At the PBEsol on HSE06 geometries level, Hf-site Si neighboring a Cu interstitial in monoclinic HfO2 in P21/c, #14 (charge +2, spin 1/2, about C1 symmetry, nucleus: Hf with 7 O at 2.08 to 2.21 Å and 1 Cu at 2.74 Å, 2.74 Å from the atom with the most spin) (remark: hardly checked against measurements for such a metal; the isotropic part lacks core polarization) shows an isotropic ¹⁷⁷Hf hyperfine coupling a of -4.21 MHz and an axial ¹⁷⁷Hf hyperfine coupling b (A∥ = a + 2b) of -0.16 MHz.

At the HSE06 ΔSCF on r2SCAN+rVV10 geometries level, a C atom (in C4H10AlO3; bonded to 3 H and C; one of 2 alike) of the adsorbed product of the step O-AlEt2* + O3 → O-AlEt(OOOEt)* (earlier: AlEt3 monomer binds at O-H and loses Et as C2H6) on (101)-oriented α-cristobalite SiO2 with a single-silanol surface concentration of 4.9 × 10¹⁴ cm⁻² (adsorbed at a surface density of 0.61 × 10¹⁴ per cm²) (remark: its lab check passed, but had no case like this; the product may have lower forms) shows a core-level C 1s binding energy (from the vacuum level of the adsorbate-free surface, calibrated to one measured line) of 289.93 eV.